crystal, symmetry, functional, calculated energy band gap [eV]
CaHgSe2, R-3m, DFT-r2SCAN, 1.0